When CrB-type WB (orientation-averaged, single crystal, diffuse surface scattering (p = 0)) is calculated with r2SCAN + spin-orbit coupling + a Boltzmann size-effect model (remark: not checked against measurements; its bulk resistivity comes from a calculation that missed its lab check), the 295 K resistivity of a square nanowire, 5 nm × 5 nm cross-section is 30.5 μΩ-cm, the 295 K resistivity of a square nanowire, 10 nm × 10 nm cross-section is 22.5 μΩ-cm, the 295 K resistivity of a square nanowire, 20 nm × 20 nm cross-section is 18.5 μΩ-cm and the 295 K resistivity of a square nanowire, 50 nm × 50 nm cross-section is 16.3 μΩ-cm.

When Rh2Si (No. 62) ((101) surface orientation, in-plane transport direction orthogonal to [010], no grain boundaries, purely diffuse surface scattering) is calculated with r2SCAN + a Boltzmann size-effect model (remark: not checked against measurements; its bulk resistivity comes from a calculation that missed its lab check), the 295 K resistivity of a square nanowire, 5 nm × 5 nm cross-section is 72.9 μΩ-cm, the 295 K resistivity of a square nanowire, 10 nm × 10 nm cross-section is 60.4 μΩ-cm and the 295 K resistivity of a square nanowire, 20 nm × 20 nm cross-section is 54.3 μΩ-cm.

We ran r2SCAN + a Boltzmann size-effect model on B2 CuBe ((111) surface orientation, in-plane transport direction orthogonal to [10-1], no grain boundaries, purely diffuse surface scattering) (remark: not checked against measurements; its bulk resistivity comes from a calculation that missed its lab check) and found that its 295 K resistivity of a square nanowire, 5 nm × 5 nm cross-section is 16.3 μΩ-cm, its 295 K resistivity of a square nanowire, 10 nm × 10 nm cross-section is 10.0 μΩ-cm and its 295 K resistivity of a square nanowire, 20 nm × 20 nm cross-section is 6.83 μΩ-cm.

We ran r2SCAN + a Boltzmann size-effect model on SrNi2Ge (P63/mmc) (averaged over orientations, single crystal with fully diffuse surfaces) (remark: not checked against measurements; its bulk resistivity comes from a calculation that missed its lab check) and found that its 295 K resistivity of a square nanowire, 5 nm × 5 nm cross-section is 141 μΩ-cm, its 295 K resistivity of a square nanowire, 10 nm × 10 nm cross-section is 86.1 μΩ-cm, its 295 K resistivity of a square nanowire, 20 nm × 20 nm cross-section is 59.4 μΩ-cm and its 295 K resistivity of a square nanowire, 50 nm × 50 nm cross-section is 44.5 μΩ-cm.

When Ti5Si3 (P63/mcm) (averaged over orientations, single crystal with fully diffuse surfaces) is calculated with r2SCAN + a Boltzmann size-effect model (remark: not checked against measurements; its bulk resistivity comes from a calculation that missed its lab check), the 295 K resistivity of a square nanowire, 5 nm × 5 nm cross-section is 96.3 μΩ-cm, the 295 K resistivity of a square nanowire, 10 nm × 10 nm cross-section is 72.3 μΩ-cm, the 295 K resistivity of a square nanowire, 20 nm × 20 nm cross-section is 60.8 μΩ-cm and the 295 K resistivity of a square nanowire, 50 nm × 50 nm cross-section is 54.4 μΩ-cm.

We ran r2SCAN + a Boltzmann size-effect model on C54 TiGe2 (No. 70) (top-surface normal (101), J in the surface plane, J ⊥ [10-1], single crystal, p = 0, cell setting a < b < c) (remark: not checked against measurements; its bulk resistivity comes from a calculation that missed its lab check) and found that its 295 K resistivity of a square nanowire, 5 nm × 5 nm cross-section is 38.0 μΩ-cm, its 295 K resistivity of a square nanowire, 10 nm × 10 nm cross-section is 26.5 μΩ-cm and its 295 K resistivity of a square nanowire, 20 nm × 20 nm cross-section is 20.5 μΩ-cm.

When D8m Mo5Si3 (single-crystalline, (101) top surface, I ∥ [11-1], specularity parameter p = 0 at all surfaces) is calculated with r2SCAN + a Boltzmann size-effect model (remark: not checked against measurements; its bulk resistivity comes from a calculation that missed its lab check), the 295 K resistivity of a square nanowire, 5 nm × 5 nm cross-section is 65.2 μΩ-cm, the 295 K resistivity of a square nanowire, 10 nm × 10 nm cross-section is 52.6 μΩ-cm and the 295 K resistivity of a square nanowire, 20 nm × 20 nm cross-section is 46.3 μΩ-cm.

When ZrIr (No. 63) (orientation-averaged, single crystal, diffuse surface scattering (p = 0)) is calculated with PBEsol + a Boltzmann size-effect model (remark: not checked against measurements; its bulk resistivity comes from a calculation that missed its lab check), the 295 K resistivity of a square nanowire, 5 nm × 5 nm cross-section is 72.6 μΩ-cm, the 295 K resistivity of a square nanowire, 10 nm × 10 nm cross-section is 46.7 μΩ-cm, the 295 K resistivity of a square nanowire, 20 nm × 20 nm cross-section is 33.5 μΩ-cm and the 295 K resistivity of a square nanowire, 50 nm × 50 nm cross-section is 25.6 μΩ-cm.

We ran PBEsol + a Boltzmann size-effect model on theta-CuGa2 (P4/mmm) (averaged over orientations, single crystal with fully diffuse surfaces) (remark: not checked against measurements; its bulk resistivity comes from a calculation that missed its lab check) and found that its 295 K resistivity of a square nanowire, 5 nm × 5 nm cross-section is 26.8 μΩ-cm, its 295 K resistivity of a square nanowire, 10 nm × 10 nm cross-section is 16.8 μΩ-cm, its 295 K resistivity of a square nanowire, 20 nm × 20 nm cross-section is 11.8 μΩ-cm and its 295 K resistivity of a square nanowire, 50 nm × 50 nm cross-section is 8.80 μΩ-cm.

When SrAg5 (No. 191) ((10-10) surface orientation, in-plane transport direction orthogonal to [0001], no grain boundaries, purely diffuse surface scattering) is calculated with r2SCAN + a Boltzmann size-effect model (remark: not checked against measurements; its bulk resistivity comes from a calculation that missed its lab check), the 295 K resistivity of a square nanowire, 5 nm × 5 nm cross-section is 35.7 μΩ-cm, the 295 K resistivity of a square nanowire, 10 nm × 10 nm cross-section is 23.1 μΩ-cm and the 295 K resistivity of a square nanowire, 20 nm × 20 nm cross-section is 16.5 μΩ-cm.

We ran PBEsol + a Boltzmann size-effect model on LuCd2 (No. 191) ((11-20) surface orientation, in-plane transport direction orthogonal to [0001], no grain boundaries, purely diffuse surface scattering) (remark: not checked against measurements; its bulk resistivity comes from a calculation that missed its lab check; the phonons aren't converged; the lattice has imaginary phonons at 295 K in one or more functionals) and found that its 295 K resistivity of a square nanowire, 5 nm × 5 nm cross-section is 44.2 μΩ-cm, its 295 K resistivity of a square nanowire, 10 nm × 10 nm cross-section is 30.6 μΩ-cm and its 295 K resistivity of a square nanowire, 20 nm × 20 nm cross-section is 23.8 μΩ-cm.

When ZrCo2Si2 (I4/mmm) ((100) top surface, current along [010], single crystal with fully diffuse surfaces) is calculated with r2SCAN + a Boltzmann size-effect model (remark: not checked against measurements; its bulk resistivity comes from a calculation that missed its lab check), the 295 K resistivity of a square nanowire, 5 nm × 5 nm cross-section is 52.5 μΩ-cm, the 295 K resistivity of a square nanowire, 10 nm × 10 nm cross-section is 35.4 μΩ-cm and the 295 K resistivity of a square nanowire, 20 nm × 20 nm cross-section is 26.1 μΩ-cm.

We ran PBEsol + a Boltzmann size-effect model on NiSi2 (No. 225) (orientation-averaged, single crystal, diffuse surface scattering (p = 0)) (remark: not checked against measurements; its bulk resistivity comes from a calculation that missed its lab check) and found that its 295 K resistivity of a square nanowire, 5 nm × 5 nm cross-section is 37.5 μΩ-cm, its 295 K resistivity of a square nanowire, 10 nm × 10 nm cross-section is 24.2 μΩ-cm, its 295 K resistivity of a square nanowire, 20 nm × 20 nm cross-section is 17.4 μΩ-cm and its 295 K resistivity of a square nanowire, 50 nm × 50 nm cross-section is 13.3 μΩ-cm.

When face-centered cubic Rh (orientation-averaged, single crystal, diffuse surface scattering (p = 0)) is calculated with r2SCAN + spin-orbit coupling + a Boltzmann size-effect model (remark: not checked against measurements), the 295 K resistivity of a square nanowire, 5 nm × 5 nm cross-section is 11.2 μΩ-cm, the 295 K resistivity of a square nanowire, 10 nm × 10 nm cross-section is 7.93 μΩ-cm, the 295 K resistivity of a square nanowire, 20 nm × 20 nm cross-section is 6.28 μΩ-cm and the 295 K resistivity of a square nanowire, 50 nm × 50 nm cross-section is 5.35 μΩ-cm.

When Ni2B (No. 140) ((001) surface orientation, in-plane transport direction orthogonal to [100], no grain boundaries, purely diffuse surface scattering) is calculated with r2SCAN + a Boltzmann size-effect model (remark: not checked against measurements; its bulk resistivity comes from a calculation that missed its lab check), the 295 K resistivity of a square nanowire, 5 nm × 5 nm cross-section is 21.0 μΩ-cm, the 295 K resistivity of a square nanowire, 10 nm × 10 nm cross-section is 15.5 μΩ-cm and the 295 K resistivity of a square nanowire, 20 nm × 20 nm cross-section is 12.6 μΩ-cm.

When Al2NiSc (Cmcm) ((001) top surface, current along [100], single crystal with fully diffuse surfaces) is calculated with r2SCAN + a Boltzmann size-effect model (remark: not checked against measurements; its bulk resistivity comes from a calculation that missed its lab check), the 295 K resistivity of a square nanowire, 5 nm × 5 nm cross-section is 26.7 μΩ-cm, the 295 K resistivity of a square nanowire, 10 nm × 10 nm cross-section is 18.9 μΩ-cm and the 295 K resistivity of a square nanowire, 20 nm × 20 nm cross-section is 14.9 μΩ-cm.

We ran PBEsol + a Boltzmann size-effect model on LiIrAl2 (Fm-3m) (averaged over orientations, single crystal with fully diffuse surfaces) (remark: not checked against measurements; its bulk resistivity comes from a calculation that missed its lab check) and found that its 295 K resistivity of a square nanowire, 5 nm × 5 nm cross-section is 26.2 μΩ-cm, its 295 K resistivity of a square nanowire, 10 nm × 10 nm cross-section is 17.8 μΩ-cm, its 295 K resistivity of a square nanowire, 20 nm × 20 nm cross-section is 13.5 μΩ-cm and its 295 K resistivity of a square nanowire, 50 nm × 50 nm cross-section is 11.0 μΩ-cm.

When ordered Mg0.5Zn0.5Ag (No. 225) (single-crystalline, (001) top surface, I ∥ [110], specularity parameter p = 0 at all surfaces) is calculated with r2SCAN + a Boltzmann size-effect model (remark: not checked against measurements; its bulk resistivity comes from a calculation that missed its lab check), the 295 K resistivity of a square nanowire, 5 nm × 5 nm cross-section is 24.0 μΩ-cm, the 295 K resistivity of a square nanowire, 10 nm × 10 nm cross-section is 14.2 μΩ-cm and the 295 K resistivity of a square nanowire, 20 nm × 20 nm cross-section is 9.23 μΩ-cm.

When half-Heusler MgPtSb (F-43m) ((110) top surface, current along [1-10], single crystal with fully diffuse surfaces) is calculated with r2SCAN + a Boltzmann size-effect model (remark: not checked against measurements; its bulk resistivity comes from a calculation that missed its lab check), the 295 K resistivity of a square nanowire, 5 nm × 5 nm cross-section is 36.1 μΩ-cm, the 295 K resistivity of a square nanowire, 10 nm × 10 nm cross-section is 23.4 μΩ-cm and the 295 K resistivity of a square nanowire, 20 nm × 20 nm cross-section is 17.0 μΩ-cm.

We ran r2SCAN + a Boltzmann size-effect model on Ca2MgPt2 (No. 71) ((110) surface orientation, in-plane transport direction orthogonal to [1-11], no grain boundaries, purely diffuse surface scattering) (remark: not checked against measurements; its bulk resistivity comes from a calculation that missed its lab check) and found that its 295 K resistivity of a square nanowire, 5 nm × 5 nm cross-section is 47.2 μΩ-cm, its 295 K resistivity of a square nanowire, 10 nm × 10 nm cross-section is 28.6 μΩ-cm and its 295 K resistivity of a square nanowire, 20 nm × 20 nm cross-section is 19.1 μΩ-cm.

We ran RPBE + a Boltzmann size-effect model on tetragonal W5Si3 (orientation-averaged, single crystal, diffuse surface scattering (p = 0)) (remark: not checked against measurements; its bulk resistivity comes from a calculation that missed its lab check) and found that its 295 K resistivity of a square nanowire, 5 nm × 5 nm cross-section is 87.2 μΩ-cm, its 295 K resistivity of a square nanowire, 10 nm × 10 nm cross-section is 71.1 μΩ-cm, its 295 K resistivity of a square nanowire, 20 nm × 20 nm cross-section is 63.4 μΩ-cm and its 295 K resistivity of a square nanowire, 50 nm × 50 nm cross-section is 59.1 μΩ-cm.

We ran PBEsol + a Boltzmann size-effect model on C40 VSi2 (P6222) (averaged over orientations, single crystal with fully diffuse surfaces) (remark: not checked against measurements; its bulk resistivity comes from a calculation that missed its lab check) and found that its 295 K resistivity of a square nanowire, 5 nm × 5 nm cross-section is 85.7 μΩ-cm, its 295 K resistivity of a square nanowire, 10 nm × 10 nm cross-section is 68.0 μΩ-cm, its 295 K resistivity of a square nanowire, 20 nm × 20 nm cross-section is 59.3 μΩ-cm and its 295 K resistivity of a square nanowire, 50 nm × 50 nm cross-section is 54.3 μΩ-cm.

We ran r2SCAN + a Boltzmann size-effect model on MgAg2Cd (Fm-3m) ((110) top surface, current along [1-10], single crystal with fully diffuse surfaces) (remark: not checked against measurements; its bulk resistivity comes from a calculation that missed its lab check) and found that its 295 K resistivity of a square nanowire, 5 nm × 5 nm cross-section is 25.1 μΩ-cm, its 295 K resistivity of a square nanowire, 10 nm × 10 nm cross-section is 14.6 μΩ-cm and its 295 K resistivity of a square nanowire, 20 nm × 20 nm cross-section is 9.27 μΩ-cm.

We ran PBEsol + a Boltzmann size-effect model on LaPd (No. 63) (orientation-averaged, single crystal, diffuse surface scattering (p = 0)) (remark: not checked against measurements; its bulk resistivity comes from a calculation that missed its lab check) and found that its 295 K resistivity of a square nanowire, 5 nm × 5 nm cross-section is 46.5 μΩ-cm, its 295 K resistivity of a square nanowire, 10 nm × 10 nm cross-section is 33.3 μΩ-cm, its 295 K resistivity of a square nanowire, 20 nm × 20 nm cross-section is 26.8 μΩ-cm and its 295 K resistivity of a square nanowire, 50 nm × 50 nm cross-section is 23.2 μΩ-cm.

We ran r2SCAN + a Boltzmann size-effect model on Ru2Al3 (No. 139) (orientation-averaged, single crystal, diffuse surface scattering (p = 0)) (remark: not checked against measurements; its bulk resistivity comes from a calculation that missed its lab check) and found that its 295 K resistivity of a square nanowire, 5 nm × 5 nm cross-section is 53.1 μΩ-cm, its 295 K resistivity of a square nanowire, 10 nm × 10 nm cross-section is 32.4 μΩ-cm, its 295 K resistivity of a square nanowire, 20 nm × 20 nm cross-section is 21.8 μΩ-cm and its 295 K resistivity of a square nanowire, 50 nm × 50 nm cross-section is 15.3 μΩ-cm.

When Nb2B3 (Cmcm) ((100) top surface, current in that plane and perpendicular to [001], single crystal with fully diffuse surfaces) is calculated with r2SCAN + a Boltzmann size-effect model (remark: not checked against measurements; its bulk resistivity comes from a calculation that missed its lab check), the 295 K resistivity of a square nanowire, 5 nm × 5 nm cross-section is 46.7 μΩ-cm, the 295 K resistivity of a square nanowire, 10 nm × 10 nm cross-section is 31.4 μΩ-cm and the 295 K resistivity of a square nanowire, 20 nm × 20 nm cross-section is 23.7 μΩ-cm.

When Mg (No. 139) ((111) surface orientation, in-plane transport direction orthogonal to [10-1], no grain boundaries, purely diffuse surface scattering) is calculated with r2SCAN + a Boltzmann size-effect model (remark: not checked against measurements; in this method it relaxed into a higher symmetry; the lattice has imaginary phonons at 295 K in one or more functionals), the 295 K resistivity of a square nanowire, 5 nm × 5 nm cross-section is 19.1 μΩ-cm, the 295 K resistivity of a square nanowire, 10 nm × 10 nm cross-section is 11.3 μΩ-cm and the 295 K resistivity of a square nanowire, 20 nm × 20 nm cross-section is 7.30 μΩ-cm.

We ran PBEsol + a Boltzmann size-effect model on NaCl-type ZrP (orientation-averaged, single crystal, diffuse surface scattering (p = 0)) (remark: not checked against measurements; its bulk resistivity comes from a calculation that missed its lab check) and found that its 295 K resistivity of a square nanowire, 5 nm × 5 nm cross-section is 41.8 μΩ-cm, its 295 K resistivity of a square nanowire, 10 nm × 10 nm cross-section is 31.8 μΩ-cm, its 295 K resistivity of a square nanowire, 20 nm × 20 nm cross-section is 27.1 μΩ-cm and its 295 K resistivity of a square nanowire, 50 nm × 50 nm cross-section is 24.5 μΩ-cm.

When YAu2Si2 (I4/mmm) ((001) top surface, current along [100], single crystal with fully diffuse surfaces) is calculated with r2SCAN + a Boltzmann size-effect model (remark: not checked against measurements; its bulk resistivity comes from a calculation that missed its lab check), the 295 K resistivity of a square nanowire, 5 nm × 5 nm cross-section is 53.0 μΩ-cm, the 295 K resistivity of a square nanowire, 10 nm × 10 nm cross-section is 35.3 μΩ-cm and the 295 K resistivity of a square nanowire, 20 nm × 20 nm cross-section is 26.5 μΩ-cm.

When LiIr (No. 187) ((0001) surface orientation, in-plane transport direction orthogonal to [11-20], no grain boundaries, purely diffuse surface scattering) is calculated with r2SCAN + a Boltzmann size-effect model (remark: not checked against measurements; its bulk resistivity comes from a calculation that missed its lab check), the 295 K resistivity of a square nanowire, 5 nm × 5 nm cross-section is 13.8 μΩ-cm, the 295 K resistivity of a square nanowire, 10 nm × 10 nm cross-section is 9.93 μΩ-cm and the 295 K resistivity of a square nanowire, 20 nm × 20 nm cross-section is 8.05 μΩ-cm.

When B19 MoIr (No. 51) (orientation-averaged, single crystal, diffuse surface scattering (p = 0)) is calculated with RPBE + a Boltzmann size-effect model (remark: not checked against measurements; its bulk resistivity comes from a calculation that missed its lab check), the 295 K resistivity of a square nanowire, 5 nm × 5 nm cross-section is 26.3 μΩ-cm, the 295 K resistivity of a square nanowire, 10 nm × 10 nm cross-section is 18.9 μΩ-cm, the 295 K resistivity of a square nanowire, 20 nm × 20 nm cross-section is 15.1 μΩ-cm and the 295 K resistivity of a square nanowire, 50 nm × 50 nm cross-section is 13.0 μΩ-cm.

When ZrAu3 (No. 59) ((101) top surface, in-plane current perpendicular to [010], single crystal, fully diffuse surfaces, setting with a < b) is calculated with r2SCAN + a Boltzmann size-effect model (remark: not checked against measurements; its bulk resistivity comes from a calculation that missed its lab check), the 295 K resistivity of a square nanowire, 5 nm × 5 nm cross-section is 83.7 μΩ-cm, the 295 K resistivity of a square nanowire, 10 nm × 10 nm cross-section is 59.3 μΩ-cm and the 295 K resistivity of a square nanowire, 20 nm × 20 nm cross-section is 47.6 μΩ-cm.